Calculated properties

* amorphous ZrO2 on amorphous Al2O3, Al atom (bonded to 3 O at 1.86 to 1.90 Å and 1 Zr at 3.03 Å; 1.7 Å from the defect's centre; 1.7 Å into the amorphous Al2O3 from the interface) at an O vacancy (charge -1; spin moment 1 μB; 0.1 Å into the amorphous Al2O3 from the interface) in a stack: PBEsol ΔSCF on HSE06 geometries (remark: atoms' shifts narrowly missed their lab check; one small model of the interface; the mean of any spin-split line; the frozen core made Al's shifts 12% off in test molecules) E_B(Al 2p, with defect) − E_B(Al 2p, same atom without defect) -1.38 eV
* C (Fd-3m), substitutional Fe dopant (Fe(C)), charge +1, 1 unpaired electron: r2SCAN meta-GGA Fe off-site displacement Δr 0.00 angstrom
* HfN (Fm-3m), Ir-on-Hf substitution (Ir(Hf)): r2SCAN meta-GGA partial charge on iridium from Bader analysis -0.27 e, atomic magnetic moment of iridium 0 Bohr magnetons, relaxation volume 6.1 Å³, shortest iridium-nitrogen distance 2.03 angstrom, shortest iridium-hafnium distance 2.52 angstrom
* AlNi (Pm-3m), H-O pair, with H interstitial and O substituting off-center for Ni,, CsCl type structure, 108-site supercell, 4.10 Å apart, sharing no host neighbours, H beside 2 Ni, O beside 4 Al and 1 Ni: r2SCAN meta-GGA (remark: not checked against measurements; the lone H has another site of nearly the same energy; may include binding to the vacancy beside O) binding energy E_b (positive values indicate an attractive interaction) 0.026 eV
* Al2Au (Fm-3m), vacancy-mediated Fe diffusion, on Al's site, paired with a vacancy of Al, rich limits set by the pure elements or spontaneous vacancies, ignoring other compounds: optB86b-vdW on r2SCAN geometries (remark: the same calculation in r2SCAN missed its lab check; a lower path may be missing; diffusion in real samples may be far faster) activation energy of diffusion with equilibrium vacancies, Au-rich 1.86 eV, activation energy of diffusion with equilibrium vacancies, Al-rich 2.52 eV
* InAlP2:Mg (P-4m2, 12.5% of Al sites, [Mg] = 1.4×10²¹ cm⁻³), ordered alloy, periodic array of neutral dopants, at the undoped r2SCAN lattice, no spin-orbit coupling: TASK on r2SCAN geometries (remark: not checked against measurements) rigid-band Fermi energy measured downward from the valence band edge of the dopant-free host at matched hole density 0.307 eV, density of states at E_F with the host bands unperturbed and E_F shifted to give the same hole concentration 9e+21 per eV per cm³
* glassy Ga2O3, O atom (bonded to 3 Ga; 2.71 Å from the defect) at interstitial H (charge -1; as a hydroxyl; nearest metals Ga at 2.5 Å, Ga at 2.6 Å, Ga at 2.9 Å, Ga at 3.2 Å and Ga at 3.2 Å): r2SCAN meta-GGA (remark: not checked against measurements; a learned potential made the glass; it may ionize in a larger cell; metals trap two of the electrons; without the cell's charged background, about 0.2 eV higher per unit of positive charge; with the core hole its sign may differ) ΔE_B(O 1s, initial state) with respect to the pristine-film O average -0.02 eV, defect-induced initial-state shift in the O 1s binding energy of the same atom -0.05 eV
* a Ga vacancy near the interface of SiO2 on the polar faces of GaN, 3.3 Å into the GaN from interface 1, the Ga face, (0001), of GaN against SiO2: HSE06 hybrid DFT (remark: one site in one model; the defect moves or rebonds away from this site; this method missed its lab check) E_t − E_v (+3/+2), GaN 0.79 eV, E_t − E_v (+3/0), GaN 0.81 eV, E_t − E_v (+2/0), GaN 0.82 eV
* amorphous In-Ga-Zn-O (In:Ga:Zn = 3:2:1), Ga atom (neighbours O at 1.87, 1.90, 1.93, 1.97 and 1.98 Å; nearest metal In at 2.98 Å; 2.38 Å from the defect) at interstitial H (charge +1; as a hydroxyl; nearest metals Ga at 2.4 Å, In at 2.6 Å, Ga at 2.7 Å, Ga at 3.1 Å and Ga at 3.2 Å): r2SCAN ΔSCF (remark: not checked against measurements; a learned potential made the glass; includes a lasting rearrangement of the glass; without the cell's charged background, about 0.2 eV higher per unit of positive charge) Ga 2p BE shift vs. mean Ga BE of the defect-free film -0.11 eV
* thermal ALD of Ti5Si3 on Si/Ti-terminated Ti5Si3(0001) from Ti(N(CH3)2)4, then Si2H6, doses: 10 Pa for 2 s then 100 Pa for 10 s, with 5 s purges: a mean-field microkinetic model on r2SCAN+rVV10//rev-vdW-DF2 (worse than guessing on published processes) (remark: this model missed its lab check; the model has no sink for the precursor's carbon, so any that stays limits growth; no growth of Ti5Si3, with solid SiC favoured; that may be false, as this functional puts deposition too far uphill) net growth per cycle of silicon at a deposition temperature of 300 °C 0.00 atoms/nm², net growth per cycle of titanium at a deposition temperature of 300 °C 0.00 atoms/nm², net growth per cycle of silicon at a deposition temperature of 400 °C 0.00 atoms/nm², net growth per cycle of titanium at a deposition temperature of 400 °C 0.00 atoms/nm²
* ferroelectric NbLiO3 (R3c), Rh-on-Nb substitution (Rh(Nb)): DD-RSH-CAM (remark: less sure for a partly filled d or f shell; a lower state may be missing) (-3/-2) charge transition level above the VBM 4.97 eV, (-3/-2) charge transition level below the CBM 1.22 eV
* reaction NiCp(NO)* + H* → Ni(NO)* + CpH* on Ni/Si-terminated NiSi(111) precovered with 2.6 H per nm², 1.16 nm² cell: rev-vdW-DF2 (remark: this method missed its lab check on clean surfaces' barriers; the layer rearranges into a higher form than its reference, and a lower one may exist; a lower path, on which other bonds change too, may exist; the clean surface's value is doubtful; only an estimate, as no saddle converged; further bonds break past the saddle) coverage-induced shift of the transition-state energy from its clean-surface value, both relative to the gas phase 1.10 eV